{"formula": "CoMn3Ta2", "sg": "R-3m, #166", "case": "(10-14)-oriented surface", "xc": "DFT (r2SCAN)", "surface energy [J/m2]": 2.77}